DFT results

- TlPaO3 [Pm-3m], (100) surface, another cut: r²SCAN (remark: may be polar) surface energy σ 1.34 J/m^2
- orthorhombic AlScBa2Po5 [Cmc2_1]: r²SCAN ρ 6.81 g cm⁻³, energy above the convex hull of competing phases 11 meV atom⁻¹, cohesion energy 3.76 eV atom⁻¹
- trigonal Pt2BaRaP2 [P-3m1]: r²SCAN ρ 9.09 g cm⁻³, energy above the convex hull of competing phases 83 meV atom⁻¹, cohesion energy 4.71 eV atom⁻¹, N(E_F) 0.62 per eV per atom
- LiInGeO4 [P4122]: r2SCAN+rVV10 ρ 5.71 g cm⁻³, energy above the convex hull of competing phases 41 meV atom⁻¹, cohesion energy 4.81 eV atom⁻¹
- cubic GaAcSi [P2_13], (1 1 0) surface plane: r²SCAN electron work function 2.58 eV
- half-Heusler LuPdSb [F-43m]: HSE calculated direct gap E_g^dir 1.11 eV
- Si: the Si(001) surface with 3 Si added, structure 636298: PBEsol energy change from the start -1.11 eV
- orthorhombic InAcSi [Imma], (1 0 3) surface plane: r²SCAN surface energy σ 0.76 J/m^2